LaIrB [P4/nmm]
functional: DFT-PBE
density: 9.29 g/cm3
ΔE vs. competing phases: 155 meV atom⁻¹
cohesive energy (E_coh): 6.47 eV per atom
DOS(EF): 0.80 per eV per atom

gadolinium lutetium sulfide Gd3LuS6 [No. 51]
functional: r2SCAN+rVV10
computed direct gap Eg^dir: 0.95 eV

KCr5O2N4 [No. 164]
functional: DFT-r2SCAN
density: 5.42 g/cm3
ΔE vs. competing phases: 13 meV atom⁻¹
cohesive energy (E_coh): 4.87 eV per atom

TaVB4 [P6/mmm]
functional: DFT-PBE
magnetic moment: 0.00 μB/atom

CoF3 (cobaltic fluoride) [No. 2]
functional: r2SCAN+U
E_form: -2.10 eV per atom
measured: CoF3 (R-3c): formation enthalpy -185 kcal/mol (298 K)

cesium thorium chloride Cs2ThCl6 [No. 225]
functional: an optimally tuned hybrid (PBE-based)
tuned fraction of short-range exact exchange: 46.4 %
Wannier function spread (tuning orbital): 1.70 Å²

SbAs (antimony arsenide) [No. 198]
functional: r2SCAN+rVV10
E_form: 0.04 eV per atom

tantalum vanadium tungsten arsenide Ta2VW6As [No. 129], without spin polarization
functional: DFT-r2SCAN
computed Eg: 0.00 eV

Ca3PI3 [No. 221]
functional: DFT-HSE06
computed Eg: 2.10 eV

sodium silver bromide NaAgBr2 [No. 166]
functional: DFT-PBE
mean atomic volume: 26.2 A^3/atom

ArCsZnCl3 [No. 2]
functional: DFT-r2SCAN
E_form: -1.48 eV per atom

Mn-Au compound MnAu3 [No. 59]
functional: DFT-r2SCAN
compression modulus: 136 GPa

lithium hafnium selenide LiHfSe2 [No. 156]
functional: DFT-r2SCAN
magnetic moment: 0.00 μB/atom

yttrium platinum arsenide YPtAs [No. 194]
functional: DFT-PBE
E_form: -1.21 eV per atom

Li-Ir-Ga compound Li4IrGa2 [No. 140], without spin polarization
functional: DFT-r2SCAN
E_form: -0.18 eV per atom

NiAs-type manganese monoantimonide [No. 194]
functional: r2SCAN with spin-orbit coupling in second variation
orbital contribution μL to the moment of the most magnetic atom in r²SCAN: 0.033 μ_B